Computed values

We ran r²SCAN shifted to the HSE06 gap on NbFeAs (F-43m, no. 216) and found that its direct optical absorption coefficient α at λ = 589 nm is 0.00 per μm and its ideal PCE at 0.5 μm absorber thickness (direct transitions only) is 8.2 %.
When InCrF3 (P-1, no. 2) is calculated with r²SCAN+U+rVV10 shifted to the HSE06 gap, the direct optical absorption coefficient α at λ = 589 nm is 0.00 per μm and the ideal PCE at 0.5 μm absorber thickness (direct transitions only) is 15.8 %.